Simulation summary

Ag3Zn2 [Immm] was studied in r²SCAN, where its average imaginary part of the interband relative permittivity (800–2500 nm) equals 19.